First-principles data

We ran PBE0-D3(BJ)/SMD//B3LYP-D4 on aqueous-phase HF2⁻ attack cleaving the B–O linkage of a B(OH)2-OSi(OH)3 cluster representing borosilicate glass (3 additional explicit water molecules, 1 M etchant, associative mechanism) (remark: this method missed its lab check; a lower path may exist) and found that its Gibbs energy barrier at 25 °C (largest rise from the reactants or any minimum reached first) is 40.2 kJ/mol and its log10 of the Eyring rate per bond in s⁻¹ (25 °C, 1 mol/L of etchant) is 5.7. When the aqueous cleavage of the Al-O bond of Al(OH)2(H2O)-OAl(OH)2(H2O) (a cluster model of Al2O3) by acetic acid (3 further explicit waters, etchant at 1 mol/L, a path on which the metal first binds the new group) is calculated with LC-ωPBE-D3(BJ)/SMD//B3LYP-D4 (remark: this method missed its lab check; the metal has fewer neighbors than in many solids, so may react far more easily than its film; the metal may hold too few waters; ωB97M-V's barriers on metals are below measured ones; forms with a further bridge, which can be much lower, were left out), the Gibbs energy barrier at 25 °C (largest rise from the reactants or any minimum reached first) is 55.4 kJ/mol and the log10 of the Eyring rate per bond in s⁻¹ (25 °C, 1 mol/L of etchant) is 3.1. We ran LC-ωPBE-D3(BJ)/SMD//B3LYP-D4 on the NH3-assisted Si(NH2)3-N(SiH3)2 + H2O reaction (aqueous Si–N cleavage, silicon nitride cluster model) (3 additional explicit water molecules, 1 M etchant, associative mechanism) (remark: this method missed its lab check; ωB97M-V's Si-N barriers are far below those from measured etch rates) and found that its Gibbs energy barrier at 25 °C (largest rise from the reactants or any minimum reached first) is 68.7 kJ/mol and its log10 of the Eyring rate per bond in s⁻¹ (25 °C, 1 mol/L of etchant) is 0.8. When the Si–O bond-breaking reaction of the OH⁻ anion with the tin silicate cluster Si(OH)3-OSn(OH)3 in water (3 additional explicit water molecules, 1 M etchant, associative mechanism) is calculated with ωB97M-V/C-PCM//B3LYP-D4 (remark: this method missed its lab check; the metal has fewer neighbors than in many solids, so may react far more easily than its film; the metal may hold too few waters; forms with a further bridge, which can be much lower, were left out), the Gibbs energy barrier at 25 °C (largest rise from the reactants or any minimum reached first) is 101.9 kJ/mol and the log10 of the Eyring rate per bond in s⁻¹ (25 °C, 1 mol/L of etchant) is -5.1. We ran PBE0-D3(BJ)/SMD//B3LYP-D4 on the Ge–Si bond-breaking reaction of the SiGe model cluster Ge(SiH3)(OH)2-SiH3 with HO2⁻ (O–O bond retained) in water (3 additional explicit water molecules, 1 M etchant, associative mechanism) (remark: this method missed its lab check; ωB97M-V's barriers for Ge and SiGe are far above those from measured etch rates) and found that its Gibbs energy barrier at 25 °C (largest rise from the reactants or any minimum reached first) is 90.8 kJ/mol and its log10 of the Eyring rate per bond in s⁻¹ (25 °C, 1 mol/L of etchant) is -3.1. We ran LC-ωPBE-D3(BJ)/SMD//B3LYP-D4 on the aqueous cleavage of the Ge-H bond of Ge(GeH3)F2-H (a cluster model of germanium) by HF2⁻ (3 further explicit waters, etchant at 1 mol/L, associative path) (remark: this method missed its lab check; ωB97M-V's barriers for Ge and SiGe are far above those from measured etch rates) and found that its Gibbs energy barrier at 25 °C (largest rise from the reactants or any minimum reached first) is 118.8 kJ/mol and its log10 of the Eyring rate per bond in s⁻¹ (25 °C, 1 mol/L of etchant) is -8.0. When aqueous-phase rupture of the Si–O linkage in SiF3-OSiH3, a cluster mimicking SiO2, by a pair of HF molecules (associative route in 1 M pre-associated etchant with 3 extra explicit solvent waters) is calculated with PBE0-D3(BJ)/SMD//B3LYP-D4 (remark: this method missed its lab check), the Gibbs energy barrier at 25 °C (largest rise from the reactants or any minimum reached first) is 39.5 kJ/mol and the log10 of the Eyring rate per bond in s⁻¹ (25 °C, 1 mol/L of preassociated etchant) is 5.9. We ran LC-ωPBE-D3(BJ)/SMD//B3LYP-D4 on aqueous-phase HCl attack cleaving the Zr–N linkage of the ZrF3-NHZr(OH)3 cluster representing an oxidized zirconium nitride surface (via initial addition of the incoming ligand to the metal, 1 M etchant as a preformed complex, 3 added explicit waters) (remark: this method missed its lab check; the metal has fewer neighbors than in many solids, so may react far more easily than its film; the metal may hold too few waters; ωB97M-V's barriers on metals are below measured ones; forms with a further bridge, which can be much lower, were left out) and found that its Gibbs energy barrier at 25 °C (largest rise from the reactants or any minimum reached first) is 66.6 kJ/mol and its log10 of the Eyring rate per bond in s⁻¹ (25 °C, 1 mol/L of preassociated etchant) is 1.1. We ran ωB97M-V/SMD//B3LYP-D4 on the aqueous SiH2(SiH3)–Br + F⁻ reaction (Si–Br scission, cluster model of Si after halogen etching) (3 additional explicit water molecules, 1 M etchant, associative mechanism) (remark: this method missed its lab check; rough, as its top isn't a saddle) and found that its Gibbs energy barrier at 25 °C (largest rise from the reactants or any minimum reached first) is 30.7 kJ/mol, its log10 of the Eyring rate per bond in s⁻¹ (25 °C, 1 mol/L of etchant) is 7.4 and its log10 of the second-order Eyring rate constant per bond in L mol⁻¹ s⁻¹ (25 °C, dilute limit) is 7.4. We ran ωB97M-V/SMD//B3LYP-D4 on Si–O bond cleavage by aqueous H2PO4⁻ in the low-k organosilicate cluster model Si(OSiH3)2(CH3)-OSiH3 (3 additional explicit water molecules, 1 M etchant, associative mechanism) (remark: this method missed its lab check) and found that its Gibbs energy barrier at 25 °C (largest rise from the reactants or any minimum reached first) is 76.2 kJ/mol, its log10 of the Eyring rate per bond in s⁻¹ (25 °C, 1 mol/L of etchant) is -0.5 and its log10 of the second-order Eyring rate constant per bond in L mol⁻¹ s⁻¹ (25 °C, dilute limit) is -0.5. When the aqueous cleavage of the Si-O bond of SiF3-OSiH3 (a cluster model of SiO2) by HF with H3PO4 (3 further explicit waters, etchant at 1 mol/L, its parts already together, associative path) is calculated with ωB97M-V/C-PCM//B3LYP-D4 (remark: this method missed its lab check), the Gibbs energy barrier at 25 °C (largest rise from the reactants or any minimum reached first) is 50.6 kJ/mol and the log10 of the Eyring rate per bond in s⁻¹ (25 °C, 1 mol/L of preassociated etchant) is 3.9. When the Si–Si cleavage step in silicon wet etching by aqueous OH⁻ with N(CH3)4⁺ (cluster model Si(SiH3)(OH)2-SiH3) (associative route in 1 M pre-associated etchant with 3 extra explicit solvent waters) is calculated with PBE0-D3(BJ)/SMD//B3LYP-D4 (remark: this method missed its lab check), the Gibbs energy barrier at 25 °C (largest rise from the reactants or any minimum reached first) is 59.9 kJ/mol and the log10 of the Eyring rate per bond in s⁻¹ (25 °C, 1 mol/L of preassociated etchant) is 2.3.